| Crystal | Symmetry | Case | Functional | Result | experimental value |
|---|---|---|---|---|---|
| monoclinic intermetallic Y₃PdSn₃ | C2/m, monoclinic | - | r²SCAN | density 6.84 g/cm³; energy above competing phases 11 meV/atom; cohesive energy 4.65 eV/atom; states at Fermi level 0.45 per eV per atom | - |
| monoclinic Cu₂ZnSiTe₃S | Cm, monoclinic | - | r²SCAN | density 5.46 g/cm³; energy above competing phases 48 meV/atom; cohesive energy 3.27 eV/atom | - |
| orthorhombic HfTi₂N₃ (hafnium titanium nitride) | Cmmm, orthorhombic | - | r²SCAN | density 8.48 g/cm³; energy above competing phases 35 meV/atom; cohesive energy 6.92 eV/atom; states at Fermi level 0.38 per eV per atom | - |
| TiNbO4 | Aem2 | - | r²SCAN | density 4.55 g/cm³; energy above competing phases 132 meV/atom; cohesive energy 6.66 eV/atom; states at Fermi level 0.30 per eV per atom | - |
| Cs2NbI4F2 | I4/mmm | - | r2SCAN+rVV10 | density 4.28 g/cm³; energy above competing phases 20 meV/atom; cohesive energy 3.66 eV/atom | - |
| Ca7Ta16PoO48 | Cm | - | r2SCANh | density 7.37 g/cm³; energy above competing phases 97 meV/atom | - |
| rhombohedral Sb₉Te₄ | R3̄m, rhombohedral | - | r2SCAN+D4 | density 6.53 g/cm³; energy above competing phases 47 meV/atom; states at Fermi level 0.34 per eV per atom | - |
| tetragonal intermetallic Co₄Ni₃Pt₈ | I4/mmm, tetragonal | - | PBEsol | density 16.73 g/cm³; energy above competing phases 0 meV/atom; states at Fermi level 1.02 per eV per atom | - |
| cubic MgHgTe₂ (magnesium mercury telluride) | F4̄3m, cubic | - | r2SCAN+rVV10 | density 5.85 g/cm³; energy above competing phases 12 meV/atom; cohesive energy 2.48 eV/atom | - |
| orthorhombic AgAu₂Sc₆Ga₃O₁₅ | Cmc2₁, orthorhombic | - | r²SCAN | density 6.12 g/cm³; energy above competing phases 13 meV/atom; cohesive energy 5.86 eV/atom | - |
| LiReO4 | C2/m | - | r²SCAN | density 5.22 g/cm³; energy above competing phases 11 meV/atom; cohesive energy 5.40 eV/atom | LiReO4 (P-1): density 4.81 g/cm³ |
| NaBiNi2Te2 | P63/mmc | - | r²SCAN | density 7.44 g/cm³; energy above competing phases 69 meV/atom; cohesive energy 3.23 eV/atom; states at Fermi level 0.51 per eV per atom | - |
| Cs2Mo3Re3Sb3Se3 | P-6 | - | r2SCAN+rVV10 | density 7.48 g/cm³; energy above competing phases 140 meV/atom; cohesive energy 4.68 eV/atom | - |
| tetragonal KAg₃Bi₃AuCr₁₆O₅₆ | I4, tetragonal | - | r²SCAN | density 4.04 g/cm³; cohesive energy 4.52 eV/atom | - |
| tetragonal Ba₂Ru₂Cu₄P₅ (barium ruthenium copper phosphide) | I4/mmm, tetragonal | - | r²SCAN | density 6.18 g/cm³; energy above competing phases 22 meV/atom; cohesive energy 4.48 eV/atom; states at Fermi level 0.50 per eV per atom | - |
| tetragonal intermetallic Ta₂Ni₅Pd | P4/mmm, tetragonal | - | r²SCAN | density 12.56 g/cm³; energy above competing phases 47 meV/atom; cohesive energy 5.73 eV/atom; states at Fermi level 0.36 per eV per atom | - |
| monoclinic Ni₁₆TlGe₁₅ (nickel thallium germanide) | Pm, monoclinic | - | r²SCAN | density 8.54 g/cm³; energy above competing phases 34 meV/atom; cohesive energy 4.43 eV/atom; states at Fermi level 0.28 per eV per atom | - |
| rhombohedral LuHfN₂ (lutetium hafnium nitride) | R3̄m, rhombohedral | - | r²SCAN | density 12.90 g/cm³; energy above competing phases -9 meV/atom; cohesive energy 7.09 eV/atom; states at Fermi level 0.21 per eV per atom | - |
| orthorhombic NdCu₄P₂ (neodymium copper phosphide) | Pnnm, orthorhombic | - | LDA | density 7.86 g/cm³; states at Fermi level 0.18 per eV per atom | - |
| monoclinic W₃SbSe₅ | Pm, monoclinic | - | r2SCAN+rVV10 | density 9.34 g/cm³; energy above competing phases 136 meV/atom; cohesive energy 4.99 eV/atom; states at Fermi level 0.31 per eV per atom | - |
| gamma-CuTi-type TiAg | - | - | r²SCAN | density 7.66 g/cm³; energy above competing phases 24 meV/atom; cohesive energy 3.81 eV/atom; states at Fermi level 0.56 per eV per atom | - |
| hexagonal In₂S (diindium sulfide) | P6₃/mmc, hexagonal | - | r2SCAN+rVV10 | density 5.76 g/cm³; cohesive energy 3.14 eV/atom; states at Fermi level 0.332 per eV per atom | In2S (phase not stated): density 5.87 g/cm³ |
| hexagonal Mg₂W₃N₅ (magnesium tungsten nitride) | P6̄m2, hexagonal | - | r²SCAN | density 11.35 g/cm³; energy above competing phases 78 meV/atom; cohesive energy 6.01 eV/atom; states at Fermi level 0.15 per eV per atom | - |
| orthorhombic Mo₅InB₅ (molybdenum indium boride) | Cmmm, orthorhombic | - | r²SCAN | density 8.45 g/cm³; energy above competing phases 27 meV/atom; cohesive energy 6.04 eV/atom; states at Fermi level 0.37 per eV per atom | - |
| tetragonal FeRh (iron rhodium) | P4/nmm, tetragonal | - | r²SCAN | density 9.93 g/cm³; cohesive energy 5.16 eV/atom; states at Fermi level 0.546 per eV per atom | - |
| DyPaO4 | P4/mmm | - | r²SCAN | density 9.88 g/cm³; energy above competing phases -166 meV/atom | - |
| monoclinic Ti₇TcO₁₆ (titanium technetium oxide) | P2₁/m, monoclinic | - | r²SCAN | density 4.14 g/cm³; energy above competing phases 24 meV/atom; cohesive energy 6.62 eV/atom | - |
| Hg9O2F14 | P-3 | - | r2SCAN+rVV10 | density 9.22 g/cm³; energy above competing phases 19 meV/atom; cohesive energy 2.45 eV/atom | - |
| YFeSi | Pnma | - | r²SCAN | density 5.31 g/cm³; energy above competing phases 79 meV/atom; cohesive energy 5.01 eV/atom; states at Fermi level 0.39 per eV per atom | - |
| tetragonal intermetallic ScPt₄ | P4/m, tetragonal | - | r²SCAN | density 17.46 g/cm³; energy above competing phases 20 meV/atom; cohesive energy 6.23 eV/atom; states at Fermi level 0.88 per eV per atom | - |
| hexagonal Ca₁₀(O₂)(PO₄)₆ | P6̄, hexagonal | non-spin-polarized | r²SCAN | density 3.13 g/cm³; cohesive energy 5.81 eV/atom | - |
| monoclinic Cu₁₆Cd₈Sn₇MoTe₂₄Se₈ | Cm, monoclinic | - | r2SCAN+rVV10 | density 6.04 g/cm³; energy above competing phases 56 meV/atom; cohesive energy 3.21 eV/atom | - |